{"formula": "Ru2B3C", "sg": "Pmn21", "xc": "PBE", "formation energy from the elements [eV per atom]": 0.0}